PBEsol on r²SCAN+rVV10 geometries predicts that Ba_Al at the 180° (11-20) domain wall in wurtzite AlN (the armchair inversion boundary, charge -1, one defect per 107 Å² of wall) (remark: not checked against measurements; a deeper place may be missing; uncorrected for its images' field, which can attract the wall) has a defect-to-DW binding energy (positive means attraction) of 0.062 eV.
HSE06 predicts that an O atom (bonded to 1 Al at 1.82 Å and 2 Zr at 2.08 to 2.13 Å; 2.5 Å from the defect's centre; at the interface) at an O vacancy (charge 0; 1.8 Å into the amorphous ZrO2 from the interface) in a stack of amorphous ZrO₂ on an amorphous Al₂O₃ substrate (remark: one small model of the interface) has a ground-state intrinsic atomic orbital charge q_IAO of O of -0.82 e.
r²SCAN+rVV10 predicts that the band of the antisymmetric C-H stretch of CH3 bonded to N (2 modes per cell) at the reacting site after the step SiMe3(NMe2) → SiMe3* + NMe2* on bare (111)-oriented Rh (1.0 nm² cell) (remark: not checked against measurements; the product may have lower forms) has an infrared intensity I_⊥ (per cell, field perpendicular to the surface plane) of 0.6 km/mol.
r2SCAN predicts that C on S's site next to Ti on Mo's site in 2H-MoS2 (space group P63/mmc) (2H polytype, at the measured lattice, charge 0) (remark: such values missed their lab check, which had only other elements) has a mean initial-state S 2p binding energy shift of 2 atoms at 3.8 Å from the defect centre, relative to the pristine crystal of -0.05 eV and a mean initial-state Mo 3d binding energy shift of 2 atoms at 4.3 Å from the defect centre, relative to the pristine crystal of -0.11 eV.
r²SCAN+rVV10 on r²SCAN geometries gives an extra Al atom in amorphous GeS2 (mean over cells' lowest sites) (remark: not checked against measurements; a learned potential made the glass; the guest binds to a flaw of the glass in some cells; charge or spin leaves the guest in some cells; a charge between them is left out, as it didn't stay on the guest; inside a band) a (+1/+3) defect level above the top of the valence band of -0.59 eV.
PBEsol on HSE06 geometries gives Re_{Ga} in beta-Ga₂O₃ (space group No. 12) (charge +3, spin 1/2, on the Ga site with 6 O at a mean 2.00 Å, about Cs symmetry, nucleus: O with 1 Re at 1.89 Å and 2 Ga at 1.96 Å, 1.89 Å from the atom with the most spin) a ¹⁷O isotropic hyperfine coupling constant of 1.35 MHz, an anisotropic ¹⁷O hyperfine coupling constant b (A∥ = a + 2b) of 1.80 MHz, a nuclear quadrupole coupling constant of ¹⁷O of 3.18 MHz and a site spin magnetisation (Voronoi-cell integration) of -0.009 electrons.
LAK on r²SCAN geometries gives a Zn atom (bonded to 4 O; 2.90 Å from the defect) at an O vacancy with one H 3.5 Å away (charge -1; as H on metal; the missing O was bonded to 1 In and 3 Zn; the metals nearest to the vacant site are Zn at 1.5 Å, Zn at 2.0 Å, Zn at 2.1 Å, In at 2.1 Å and In at 3.5 Å) in amorphous In-Zn oxide (In:Zn = 1:3) (remark: such values missed their lab check; a learned potential made the glass; it may ionize in a larger cell; metals trap two of the electrons, and in HSE06 such forms are almost never as stable as charge +1) a ⁶⁷Zn NMR quadrupolar coupling parameter C_Q of 17.5 MHz.
r²SCAN ΔSCF on r²SCAN+rVV10 geometries predicts that an N atom (in H3N2; bonded to H and N, and to Ga of the surface; accepting an H bond from N) of the adsorbed product of the step NH2* + N2H4 → NHNH2* + NH3 on GaN(10-10) with 1 ML of NH₂ on Ga and 1 ML of H on N (1 ML = one per top-layer atom of that element) (coverage 1.01 per nm²) (remark: not checked against measurements; the product may have lower forms) has a N 1s CLS vs. the N site with 2 H and one N as bonded neighbors in gas-phase N₂H₄ of -3.18 eV, a N 1s BE shift due to initial-state effects (ref. N bound to 2 H and N in N₂H₄ vapour) of -0.55 eV and a N 1s BE shift due to final-state effects (ref. N bound to 2 H and N in N₂H₄ vapour) of -2.63 eV.
r2SCAN predicts that the (Sc_{Hf} + Hᵢ) complex in ordered Hf₀.₅Zr₀.₅O₂ (space group No. 7) (polar orthorhombic phase, Hf and Zr in alternate (001) planes, charge -2, atom: O with 2 Zr at 2.10 to 2.40 Å, 1 Sc at 2.14 Å, 1 Hf at 2.22 Å and 3 O at 2.49 to 2.55 Å, 2.1 Å from the defect) has a QTAIM atomic charge of O in the ground state of -1.34 e and a defect-induced change in the Bader charge on oxygen of -0.02 e.
r2SCAN predicts that Sc diffusion by exchange with a vacancy in Zr (space group No. 194) (on Zr's site, paired with a vacancy of Zr) has a transition-state scandium magnetic moment of 0 μB, a relaxation volume at the saddle point of -10.9 Å³ and a closest Sc-Zr contact in the saddle-point configuration of 2.99 Å.
r2SCAN gives an O atom (bonded to 2 In and 1 Zn; 2.95 Å from the defect) at an O vacancy (charge +2; the missing O was bonded to 2 In and 1 Zn; nearest metals Zn at 2.3 Å, In at 2.3 Å, In at 2.8 Å, In at 3.1 Å and In at 3.2 Å) in a-InGaZnO (In:Ga:Zn = 2:1:3) (remark: such values missed their lab check; a learned potential made the glass) a ¹⁷O quadrupolar coupling constant C_Q of 4.35 MHz and an asymmetry parameter η of the electric field gradient tensor of 0.69.
RPBE//rev-vdW-DF2 gives Ir(hfac)(CO)2 adsorbed on Ir(100) (hfac: hexafluoroacetylacetonate) (remark: the same calculation in rev-vdW-DF2 missed its lab check) an adsorption energy E_ads (negative = bound) of -0.96 eV and a formation energy E_f with respect to solid iridium and gaseous CH₄, H₂O, HF and H₂ of 14.62 eV.
LAK on r²SCAN geometries gives an O atom (bonded to 2 In and 2 Zn; 3.00 Å from the defect) at interstitial H (charge +1; as a hydroxyl; nearest metals Ga at 2.5 Å, Zn at 2.5 Å, Zn at 2.6 Å, In at 2.8 Å and Ga at 3.0 Å) in a-InGaZnO (In:Ga:Zn = 1:2:1) (remark: such values missed their lab check; a learned potential made the glass; the sign means little, as η is near 1) a ¹⁷O quadrupolar coupling constant C_Q of 2.24 MHz.
r²SCAN with semicore states gives an O atom (bonded to 2 Ga and 1 Zn at 1.81 to 1.96 Å) in a-InGaZnO (In:Ga:Zn = 2:3:1) (defect-free, quenched sample 7) (remark: such values missed their lab check; a learned potential made the glass) a ¹⁷O quadrupolar coupling constant C_Q of 4.22 MHz.
RPBE on rescaled rev-vdW-DF2 geometries predicts that a substitutional Ir impurity at a lattice site 2.5 Å beneath the (110) surface of Cu (remark: the same calculation in rev-vdW-DF2 missed its lab check on pure metals) has a formation energy of substitutional Ir on the Cu site (referenced to the elemental solids) of 0.41 eV and an impurity segregation energy, E(this site) − E(same site type 3.7 Å deep) of 0.22 eV.
r²SCAN+rVV10 predicts that one Ne atom in non-crystalline Ta₂O₅ (at one cell's lowest site, centred 2.82 Å from the nearest atom of the undisturbed glass, closest contact Ne to O 2.83 Å) (remark: not checked against measurements; a learned potential made the glass) has a solution energy (relative to the free gas, negative if bound) of -0.14 eV and a zero-point energy correction to the solution energy of 0.02 eV.